Calculated properties

Within HSEsol, the (11-20) surface of MgZnGa in P-6m2 (10.8 Å film) is found to have a density of states within about 0.2 eV of the Fermi level of 0.381 states/eV per atom.

V_Pd^{0} in intermetallic ScPdZn4 in F-43m (periodic cell with 24 atoms) was studied in HSE, where its density of states within about 0.4 eV of the Fermi level equals 0.412 states/eV per atom.

CdHg2STe2(100) in Imm2 (thickness t = 6.7 Å) was studied in GGA-PBEsol, where its surface energy equals 0.25 J/m2.

Within r²SCAN, Sn_In in intermetallic Ti6CoIn2 in P-62m (on 1 of 6 sublattice sites) is found to have a lattice constant a of 7.576 Å, a lattice constant c of 3.169 Å, a mean distance from the doped site to its 11 nearest neighbours of 2.936 Å and a change in volume per atom of -0.160 %.

Within HISS, Ti_Ge in Ge2N2O in Cm (on 1 of 12 sublattice sites) is found to have a theoretical widest gap near the Fermi level of 5.695 eV and a theoretical gap between filled and empty levels of 5.695 eV.

Within HSE, a (001) slab of strontium ruthenium lead oxide SrRuPb2O6 in P21/c (thickness t = 12.4 Å) is found to have a density of states within about 0.2 eV of the Fermi level of 0.081 states/eV per atom, a spin polarisation near the Fermi level of -59.91 % and a largest spin moment on one atom of 1.689 μB.

Within rVV10, an atomically thin sheet of ordered InGaSe2.5Te0.5 in Cm (1L nanosheet) is found to have a mean electron mass of 0.17 m_e.

Within r²SCAN, an atomically thin sheet of titanium chloride TiCl2 in Fmm2 (N = 4 layers) is found to have an electron affinity of 3.35 eV.

Within GGA-PBEsol, KNa2P in Fm-3m is found to have an energy of formation of -0.28 eV/atom.

the vanadium tin selenide V3SnSe8 in P-3m1 was studied in r²SCAN+D3(BJ), where its density of states within about 0.4 eV of the Fermi level equals 0.548 states/eV per atom, its spin polarisation near the Fermi level equals 72.49 % and its largest spin moment on one atom equals 1.440 μB.

Within optPBE-vdW, W_Ti^{0} (site 3 of 4) in titanium tungsten aluminum carbide Ti4WAl2C3 in R3m (periodic cell with 40 atoms) is found to have a density of states within about 0.4 eV of the Fermi level of 0.398 states/eV per atom.

Within r²SCAN, Rb substituting for Ba in NiAs-type BaO in P63/mmc (1 in 18) is found to have a net spin moment of the cell of 0.942 μB and a largest spin moment on one atom of 0.066 μB.

Within MS1, intermetallic Ti2Ag in I4/mmm is found to have a density of states within about 0.4 eV of the Fermi level of 0.708 states/eV per atom.

intermetallic Zr2Co2Sn(100) in Cmmm (thickness t = 7.7 Å) was studied in rev-vdW-DF2, where its theoretical band gap equals 0.00 eV.

Sb_Ta in C40 TaSi2 (Sb doping level: 11.1%) was studied in SG4, where its density of states within about 0.4 eV of the Fermi level equals 0.317 states/eV per atom.

the cadmium telluride CdTe in P42/mnm was studied in HSE, where its theoretical band gap equals 1.75 eV. Experimentally, CdTe (phase not stated) has a band gap of 1.5 eV (rounded value).

Within r²SCAN, the (100) surface of La5NiTe2 in Pbam (4.0 Å film) is found to have a surface energy of 0.67 J/m2.

Within MACE-MPA-0 (machine-learned potential), Ti_Pd^{0} (site 3 of 3) in Ti2Pd3Te8Se2 in P3m1 (pure-element reservoirs, 45-atom supercell) (remark: doubtful: it includes the strain energy of another functional's geometry) is found to have a defect formation energy of -0.60 eV.

A (100) slab of cadmium mercury telluride Cd2HgTe3 in Pmn21 (thickness t = 6.9 Å) was studied in r²SCAN, where its surface energy equals 0.25 J/m2.

ordered In0.5Ga0.5AlSe3 in Cm was studied in rev-vdW-DF2, where its bulk modulus equals 34 GPa.

Within DFT-LDA, He_i^{0} in intermetallic WPt6Zn in P4/mmm (periodic cell with 32 atoms) is found to have a density of states within about 0.4 eV of the Fermi level of 0.565 states/eV per atom.

Ba_Y in lanthanum yttrium phosphide LaYP2 in P4/mmm (on 1 of 8 sublattice sites) was studied in MACE-MPA-0 (machine-learned potential), where its substitution energy equals 1.78 eV.

Within rVV10, SbTeBr in P3m1 is found to have a mean electron mass of 0.17 m_e.

Within MACE-MPA-0 (machine-learned potential), intermetallic WPt12 in Im-3 is found to have a shear modulus (Hill average) of 59.06 GPa, a Young's modulus (Hill average) of 161.8 GPa, an elastic constant C11 of 286.6 GPa, an elastic constant C12 of 167.6 GPa, an elastic constant C44 of 58.75 GPa and a Poisson's ratio (Hill average) of 0.370.

Within DFT-LDA, an atomically thin sheet of zirconium tin sulfide ZrSnS4 in Cm (1L nanosheet) is found to have an electron affinity of 6.49 eV.

The (100) surface of Cu5Ge in Cmmm (3.6 Å film) was studied in HISS (remark: doubtful), where its density of states within about 0.2 eV of the Fermi level equals 0.230 states/eV per atom.

Within PET-OMAD-S (machine-learned potential), Ga4AlSb5 in I-4 is found to have a bulk modulus of 49 GPa.

V_Ta^{0} (9-fold site) in tantalum silicide Ta2Si in Pnma (Si-rich case, periodic cell with 24 atoms) was studied in AM05 (remark: doubtful: it includes the strain energy of another functional's geometry), where its defect formation energy equals 2.97 eV.

A (11-20) surface slab of lanthanum zinc nitride La3ZnN (thickness ≈ 11 Å, indices referred to the ordered cell) was studied in WC, where its work function equals 1.25 eV.

Within r²SCAN, the (110) surface of HfTiNbSn in P4mm (12.3 Å film) is found to have a mean distance to the nearest neighbour of 2.834 Å, a distance between the film's outermost nuclei of 10.65 Å and a shortest distance between two atoms of 2.749 Å.

Within r²SCAN, the barium silver oxide Ba2AgO3 in Immm is found to have an energy of formation of -2.04 eV/atom.

ordered Hf0.5Ti0.5TaSe4 in Cm was studied in r²SCAN+D3(BJ), where its energy of formation equals -1.16 eV/atom.